1. cubic VPd$_{3}$Se$_{4}$ (P$\bar{4}$3m): hybrid DFT (HSE06) electronic DOS in a window of about ±0.2 eV centered on the Fermi energy 0.827 states/eV per atom, elastic modulus C$_{11}$ 43.59 GPa, elastic modulus C$_{12}$ 32.92 GPa, elastic modulus C$_{44}$ -18.75 GPa
2. trigonal SrLaIr$_{2}$P$_{2}$ (P$\bar{3}$m1): PBEsol+SOC electronic DOS in a window of about ±0.2 eV centered on the Fermi energy 0.751 states/eV per atom
3. tetragonal Ti$_{2}$Bi (I4/mmm), (100) plane strained biaxially by +3%, remaining dimensions unchanged: AM05 electronic DOS in a window of about ±0.2 eV centered on the Fermi energy 1.296 states/eV per atom
4. cubic Ru$_{2}$GeSi (Fm$\bar{3}$m): DFT (r2SCAN) electronic DOS in a window of about ±0.2 eV centered on the Fermi energy 0.170 states/eV per atom, mean Fermi speed 9.049 10⁵ m/s
5. rhombohedral LaAuCuGa (R3m): DFT (r2SCAN) electronic DOS in a window of about ±0.2 eV centered on the Fermi energy 0.662 states/eV per atom, mean Fermi speed 4.107 10⁵ m/s, direction-averaged Drude plasma frequency 4.504 eV, free-carrier plasma energy in the ab plane 5.160 eV, c-axis Drude plasma frequency 2.759 eV, orientation-averaged ρλ product 13.51 10⁻¹⁶ Ω m²
6. tetragonal TiPdAl$_{5}$ (P4/mmm): DFT (r2SCAN) electronic DOS in a window of about ±0.2 eV centered on the Fermi energy 0.467 states/eV per atom
7. orthorhombic MoZr$_{2}$N (Immm): DFT (r2SCAN) electronic DOS in a window of about ±0.2 eV centered on the Fermi energy 0.680 states/eV per atom, mean Fermi speed 3.011 10⁵ m/s
8. tetragonal Fr$_{2}$CuCl$_{5}$ (P4/mmm): hybrid DFT (HSE06) electronic DOS in a window of about ±0.2 eV centered on the Fermi energy 0.313 states/eV per atom, spin polarization P close to the Fermi level 66.49 %, shear modulus (VRH average) 6.13 GPa, VRH Young's modulus 15.41 GPa, elastic modulus C$_{11}$ 16.72 GPa, elastic modulus C$_{12}$ 4.81 GPa
9. hexagonal V$_{4}$InGeN$_{2}$ (P$\bar{6}$m2): MS-B86bl electronic DOS in a window of about ±0.2 eV centered on the Fermi energy 0.779 states/eV per atom
10. Sc4Au3Cd (R-3m), at 3 GPa: r²SCAN+D3(BJ)-ATM electronic DOS in a window of about ±0.2 eV centered on the Fermi energy 0.706 states/eV per atom
11. Ti2W (I4/mmm), -3% biaxial strain in the (001) plane: DFT (r2SCAN) electronic DOS in a window of about ±0.2 eV centered on the Fermi energy 1.515 states/eV per atom, mean Fermi speed 2.988 10⁵ m/s, strain energy 21.74 meV atom⁻¹, mean in-plane normal stress in the tension-positive convention -7.400 GPa
12. tetragonal Ti$_{4}$PdAg$_{3}$ (P4/mmm), in the unit cell of Sc$_{4}$PdAg$_{3}$: AM05 electronic DOS in a window of about ±0.2 eV centered on the Fermi energy 1.462 states/eV per atom, spin polarization P close to the Fermi level 21.94 %, maximum local spin moment 1.030 μB
13. tetragonal AuGeP$_{2}$ (I$\bar{4}$2d): WC electronic DOS in a window of about ±0.2 eV centered on the Fermi energy 0.484 states/eV per atom
14. tetragonal LaAuAgGe$_{2}$ (I$\bar{4}$m2): HSE12 electronic DOS in a window of about ±0.2 eV centered on the Fermi energy 0.206 states/eV per atom
15. orthorhombic NiRh$_{2}$ (Immm), in the unit cell of IrRh$_{2}$: WC electronic DOS in a window of about ±0.2 eV centered on the Fermi energy 2.052 states/eV per atom, mean Fermi speed 2.347 10⁵ m/s, maximum local spin moment 0.000 μB
16. cubic NbFe$_{2}$In (Fm$\bar{3}$m), +1% equibiaxial strain in (110): OFR2 electronic DOS in a window of about ±0.2 eV centered on the Fermi energy 0.255 states/eV per atom, mean Fermi speed 1.377 10⁵ m/s, strain energy 3.062 meV atom⁻¹, mean in-plane normal stress in the tension-positive convention 3.720 GPa
17. tetragonal TaIrRhAl (I$\bar{4}$m2): optB88-vdW electronic DOS in a window of about ±0.2 eV centered on the Fermi energy 0.406 states/eV per atom, mean Fermi speed 3.449 10⁵ m/s
18. 2H-silver, [11$\bar{2}$0]–[0001] shear strain: +0.75%: PBEsol+D3(BJ) electronic DOS in a window of about ±0.2 eV centered on the Fermi energy 0.275 states/eV per atom, mean Fermi speed 13.36 10⁵ m/s, strain energy 0.018 meV atom⁻¹, shear stress τ 0.160 GPa
19. tetragonal Hf$_{3}$Si$_{2}$ (P4/mbm): MS-PBEl electronic DOS in a window of about ±0.2 eV centered on the Fermi energy 0.698 states/eV per atom
20. RhZnSn (F-43m), on the lattice of AgZnSn: TPSS electronic DOS in a window of about ±0.2 eV centered on the Fermi energy 0.573 states/eV per atom, mean Fermi speed 7.530 10⁵ m/s
21. cubic TaRu$_{2}$Ti (Fm$\bar{3}$m): BEEF-vdW electronic DOS in a window of about ±0.2 eV centered on the Fermi energy 1.006 states/eV per atom, mean Fermi speed 3.132 10⁵ m/s
22. tetragonal ScNb$_{2}$Mn$_{3}$ (P4/mmm), external pressure of 2 GPa: r²SCAN+SOC (remark: doubtful: the cells may be in different spin or electronic states, so their differences needn't come from the stated change) electronic DOS in a window of about ±0.2 eV centered on the Fermi energy 0.678 states/eV per atom, maximum local spin moment 2.685 μB, maximum absolute site-resolved orbital moment m$_{orb}$ 0.011 μB
23. AuSn2 (R-3m), +1.5% shear strain between [11-20] and [0001]: LDA+SOC electronic DOS in a window of about ±0.2 eV centered on the Fermi energy 0.503 states/eV per atom, mean Fermi speed 8.980 10⁵ m/s
24. trigonal CaRh$_{2}$O$_{6}$ (P$\bar{3}$1m): DFT (r2SCAN) electronic DOS in a window of about ±0.2 eV centered on the Fermi energy 0.467 states/eV per atom, spin polarization P close to the Fermi level -96.87 %, maximum local spin moment 0.905 μB